AM05 run on CsRbTe3 (Cmc2_1, orthorhombic) (remark: doubtful: it includes the strain energy of another functional's geometry) finished: formation energy from the elements = -0.8 eV/atom
vdW-DF run on Y2Cu2Ga (Cmmm, orthorhombic) (remark: doubtful: it includes the strain energy of another functional's geometry) finished: formation energy from the elements = -0.4 eV/atom
r2SCAN run on MgRuIrGe (F-43m, cubic) finished: formation energy from the elements = -0.4 eV/atom
PET-OMAD-S+D3(BJ) (machine-learned potential) run on BiI2Br (P1, triclinic) finished: formation energy from the elements = -0.9 eV/atom
LDA run on YZn2Al2 (I4/mmm) (remark: doubtful: it includes the strain energy of another functional's geometry) finished: formation energy from the elements = -0.4 eV/atom
r2SCAN run on V3CrSe8 (R-3m, rhombohedral) (remark: doubtful: it includes the strain energy of another functional's geometry) finished: formation energy from the elements = -0.8 eV/atom
r2SCAN run on Ge2Si7C3 (Cm, monoclinic) finished: formation energy from the elements = 0.3 eV/atom
LDA run on Ir2P3N (P2_1, monoclinic) finished: formation energy from the elements = -0.5 eV/atom